First-principles data

At the RPBE//r2SCAN+rVV10 level, the reaction Si-H* + MoO2Cl2 → Si-Cl* + MoHO2Cl (ligand's swap with surface hydrogen) on Si(100) (2×1) surface with two H per dimer, one on each dimer atom (periodic surface cell, 1.18 nm²) (remark: not checked against measurements) shows an adsorption energy before reaction (negative if bound) of 0.42 eV, a reaction energy (from the separated reactants to the separated products) of 0.57 eV, a reaction energy (from the separated reactants to the adsorbed products, before desorption) of 0.92 eV and a desorption energy of the gaseous product of -0.34 eV. According to RPBE//r2SCAN+rVV10, the reaction AsH2C(CH3)3(g) → AsHC(CH3)3* + H* (dissociative adsorption; AsHC(CH3)3 goes to the Si atom and H to the Ge atom) at neighbouring atoms of two dimers in one row (bare Si and bare Ge) on clean Si(001)-2x1 (periodic surface cell, 2.36 nm²) (remark: not checked against measurements) has an adsorption energy before reaction (negative if bound) of -0.52 eV. At the rev-vdW-DF2//r2SCAN+rVV10 level, the etch step (*O)3Si(CH3) + HCl(g) → (*O)3SiCl + CH4(g) (HCl replacing CH3) on α-cristobalite SiO2(101) with 4.9 Si-CH3 per nm² (supercell cross-section 1.63 nm²) (remark: not checked against measurements) shows an adsorption energy before reaction (negative if bound) of -0.32 eV, a reaction energy (from the separated reactants to the separated products) of -1.03 eV, a reaction energy (from the separated reactants to the adsorbed products, before desorption) of -1.11 eV and a desorption energy of the gaseous product of 0.08 eV. At the RPBE//r2SCAN+rVV10 level, the etch step *HfBr + HBr(g) → *HfBr-Br + H (on 1 O) (HBr splitting its H-Br bond; once the site has reacted with 1 HBr) on HfO2(001) (monoclinic phase, bare surface) (1.06 nm^2 surface supercell) (remark: not checked against measurements; the surface is metastable, as it has a lower form) shows an adsorption energy before reaction (negative if bound) of 0.07 eV and a reaction energy (from the separated reactants to the product) of -0.01 eV.